Computed values

* orthorhombic KCdF3 (Pnma): r²SCAN Bader partial charge averaged over K sites 0.90 e, Bader partial charge averaged over Cd sites 1.49 e, Bader partial charge averaged over F sites -0.80 e
* beta-palladium(II) chloride: r2SCAN+rVV10 Bader partial charge averaged over Pd sites 0.68 e, Bader partial charge averaged over Cl sites -0.34 e
* PtSr2 (Fm-3m): r²SCAN Bader partial charge averaged over Sr sites 1.21 e, Bader partial charge averaged over Pt sites -2.42 e
* La5RuPt2 (C2/m): r²SCAN Bader partial charge averaged over La sites 1.09 e, Bader partial charge averaged over Ru sites -1.81 e, Bader partial charge averaged over Pt sites -1.82 e
* AsRuTi (P-62m): r²SCAN Bader partial charge averaged over Ti sites 1.44 e, Bader partial charge averaged over Ru sites -0.55 e, Bader partial charge averaged over As sites -0.89 e
* MnP4O12 (C2/c): r2SCAN+U Bader partial charge averaged over Mn sites 2.15 e, Bader partial charge averaged over P sites 3.87 e, Bader partial charge averaged over O sites -1.47 e
* Bi3MnSe6 (R3): r2SCAN+rVV10 Bader partial charge averaged over Bi sites 1.17 e, Bader partial charge averaged over Mn sites 1.20 e, Bader partial charge averaged over Se sites -0.78 e
* CdNaSbTe3 (P21/m): r2SCAN+rVV10 Bader partial charge averaged over Na sites 0.86 e, Bader partial charge averaged over Cd sites 0.50 e, Bader partial charge averaged over Sb sites 0.68 e, Bader partial charge averaged over Te sites -0.68 e
* CsKCaBr4 (I4mm): r2SCAN+rVV10 Bader partial charge averaged over Cs sites 0.85 e, Bader partial charge averaged over K sites 0.89 e, Bader partial charge averaged over Ca sites 1.54 e, Bader partial charge averaged over Br sites -0.82 e
* Ag10S11Si3 (P-1): r²SCAN Bader partial charge averaged over Ag sites 0.43 e, Bader partial charge averaged over Si sites 2.66 e, Bader partial charge averaged over S sites -1.12 e
* Ni4Pt3V2 (P-1): r²SCAN Bader partial charge averaged over V sites 1.27 e, Bader partial charge averaged over Ni sites -0.01 e, Bader partial charge averaged over Pt sites -0.84 e
* CrIr6W5 (Immm): r²SCAN Bader partial charge averaged over W sites 0.92 e, Bader partial charge averaged over Cr sites 0.93 e, Bader partial charge averaged over Ir sites -0.92 e
* nickel trifluoride (C2/m): r2SCAN+U+rVV10 Bader partial charge averaged over Ni sites 1.73 e, Bader partial charge averaged over F sites -0.58 e
* IrMnRhW (Pmmm): r²SCAN Bader partial charge averaged over W sites 0.88 e, Bader partial charge averaged over Mn sites 0.67 e, Bader partial charge averaged over Rh sites -0.56 e, Bader partial charge averaged over Ir sites -0.99 e
* BaGe3Rh6Si (P-6m2): r²SCAN Bader partial charge averaged over Ba sites 1.18 e, Bader partial charge averaged over Rh sites -0.44 e, Bader partial charge averaged over Ge sites 0.20 e, Bader partial charge averaged over Si sites 0.89 e
* MgO6PtSr2 (Fm-3m): r²SCAN Bader partial charge averaged over Sr sites 1.64 e, Bader partial charge averaged over Mg sites 1.77 e, Bader partial charge averaged over Pt sites 1.99 e, Bader partial charge averaged over O sites -1.17 e
* Br2Hg3Te2 (I213): r2SCAN+rVV10 Bader partial charge averaged over Hg sites 0.35 e, Bader partial charge averaged over Te sites 0.08 e, Bader partial charge averaged over Br sites -0.60 e
* Al3Si2Y2 (C2/m): r²SCAN Bader partial charge averaged over Y sites 1.48 e, Bader partial charge averaged over Al sites 0.27 e, Bader partial charge averaged over Si sites -1.89 e
* Rh2SnBi (P21/c): r²SCAN Bader partial charge averaged over Rh sites -0.56 e, Bader partial charge averaged over Sn sites 0.66 e, Bader partial charge averaged over Bi sites 0.45 e
* CeRh4B4 (P42/nmc): r²SCAN Bader partial charge averaged over Ce sites 1.66 e, Bader partial charge averaged over Rh sites -0.28 e, Bader partial charge averaged over B sites -0.13 e
* Co3ZnZr3 (Cmcm): r²SCAN Bader partial charge averaged over Zr sites 1.37 e, Bader partial charge averaged over Co sites -1.25 e, Bader partial charge averaged over Zn sites -0.34 e
* CuLa2Ni4Sn3 (P-4m2): r²SCAN Bader partial charge averaged over La sites 1.54 e, Bader partial charge averaged over Ni sites -0.55 e, Bader partial charge averaged over Cu sites -0.23 e, Bader partial charge averaged over Sn sites -0.22 e
* C9H8BrNO2 (P-1): r2SCAN+rVV10 Bader partial charge averaged over C sites 0.01 e, Bader partial charge averaged over H sites 0.08 e, Bader partial charge averaged over O sites -0.52 e, Bader partial charge averaged over N sites 0.34 e, Bader partial charge averaged over Br sites -0.02 e
* SrYZn10 (Pmmm): r²SCAN Bader partial charge averaged over Sr sites 1.31 e, Bader partial charge averaged over Y sites 1.64 e, Bader partial charge averaged over Zn sites -0.30 e
* Ac3CeCs3S8 (R-3m): r2SCAN+rVV10 Bader partial charge averaged over Cs sites 0.81 e, Bader partial charge averaged over Ce sites 1.98 e, Bader partial charge averaged over Ac sites 2.07 e, Bader partial charge averaged over S sites -1.33 e
* C10H7Br3N2O (P-1): r2SCAN+rVV10 Bader partial charge averaged over C sites 0.20 e, Bader partial charge averaged over H sites 0.12 e, Bader partial charge averaged over O sites -0.55 e, Bader partial charge averaged over N sites -0.92 e, Bader partial charge averaged over Br sites -0.13 e
* Cr5Ni5Rh2 (C2/m): r²SCAN Bader partial charge averaged over Cr sites 0.68 e, Bader partial charge averaged over Ni sites -0.42 e, Bader partial charge averaged over Rh sites -0.65 e
* AuBaGaPt3 (P-6m2): r²SCAN Bader partial charge averaged over Ba sites 1.37 e, Bader partial charge averaged over Pt sites -0.57 e, Bader partial charge averaged over Au sites -0.30 e, Bader partial charge averaged over Ga sites 0.64 e
* Al2CaIr (Pnma): r²SCAN Bader partial charge averaged over Ca sites 1.35 e, Bader partial charge averaged over Ir sites -4.39 e, Bader partial charge averaged over Al sites 1.52 e
* Cl3CsCu2 (Cmcm): r2SCAN+rVV10 Bader partial charge averaged over Cs sites 0.87 e, Bader partial charge averaged over Cu sites 0.59 e, Bader partial charge averaged over Cl sites -0.68 e
* IrMgO4 (P21/c): r²SCAN Bader partial charge averaged over Mg sites 1.77 e, Bader partial charge averaged over Ir sites 2.30 e, Bader partial charge averaged over O sites -1.02 e
* BiCoO6Sb (P42nm): r2SCAN+U Bader partial charge averaged over Bi sites 2.63 e, Bader partial charge averaged over Co sites 1.49 e, Bader partial charge averaged over Sb sites 3.07 e, Bader partial charge averaged over O sites -1.20 e